Computed values

[DFT (PBEsol)] HfZr2MoN4 (I4/mmm): atomic volume = 11 Å³ per atom
[MACE-MPA-0 (machine-learned potential)] TiZrTa2Si2 (I4mm): atomic volume = 17 Å³ per atom